First-principles data

compound  symmetry  system  functional  remark  result
wurtzite-phase AlN(0001) layer between two aluminum (111) contacts held at the same potential  -  tFE = 12 cation layers, Al (FCC) strained to match the FE, single domain, abrupt metal/FE interfaces  PBEsol on r²SCAN+rVV10 geometries  not checked against measurements; an electrode reconstructed  out-of-plane electric field in the film (negative if it opposes the polarization) 0.4 MV/cm
zinc-blende SiGe  F-43m  B on Si's site next to a vacancy of Si, an ordered alloy, net spin 1 μB at charge -2 and 0 μB at charge -3  HISS  the spin is unsure; the same atoms are lower as another defect; a lower electronic state was found; the pair isn't bound at some charges; such values missed their lab check  emission width at 0 K (hole capture at charge -3) 0.09 eV
tetragonal ZrSiO₄  I4₁/amd, no. 141  Pdᵢ  r²SCAN with HSE06 band edges  a lower state may be missing  zero phonon line (hole capture at charge 0) 3.41 eV; relaxation energy (hole capture at charge 0) 1.12 eV; mean phonon energy (hole capture at charge 0) 64 meV; lower bound on the Huang Rhys factor (hole capture at charge 0) 17.6; classical barrier to nonradiative capture (hole capture at charge 0) 1.17 eV; emission width at 300 K (hole capture at charge 0) 0.68 eV
initially bare Ir(111), after adsorbing 23.6 H per nm²  -  reaction 1/2 H2(g) → H(surface), 0.76 nm² cell  RPBE//r²SCAN+rVV10  r2SCAN+rVV10 missed its lab check  mean reaction energy (from 15.7 per nm² up to this coverage) 0.16 eV
reaction Pt(CH2CHCH2)2(g) + 1/2 O2(g) → Pt(s) + 2 CH2CCH2(g) + H2O(g)  -  -  CCSD(T) with measured sublimation enthalpies  -  reaction enthalpy at 298 K -0.91 eV
Al2SbAs  P-4m2  Ge on As's site, an ordered alloy, in the growth that favours it most, with chemical potentials relative to the elements of 0 eV for Ge and -1.22 eV for As  r²SCAN+rVV10 with HSE06 band edges  not checked against measurements  formation energy with Fermi level at valence band top (charge 0) 0.87 eV; formation energy with Fermi level at valence band top (charge -1) 0.98 eV; formation energy with Fermi level in mid gap 0.32 eV
MoCl₅ on the unhydroxylated, clean rutile SnO₂(110) slab  -  coverage 0.78 × 10¹⁴ cm⁻², molecular state  r²SCAN+rVV10  the gap nearly closes, so it's sensitive to the cell and method; at best metastable, as a reacted form is lower in r2SCAN+rVV10  net Bader charge on the adsorbate -0.01 e; vacuum level shift on adsorption 0.14 eV; magnitude of the adsorbate's Hirshfeld spin moment 0.94 μB
wurtzite GaN  P63mc  Ca on Ga's site next to F on N's site, in its lowest form at each charge  DD-r²SCAN  not checked against measurements  transition level above valence band (+1/-1) 3.36 eV; pressure coefficient of the transition level's height above the valence band (+1/-1) 2 meV/GPa; pressure coefficient of the transition level's depth below the conduction band (+1/-1) 36 meV/GPa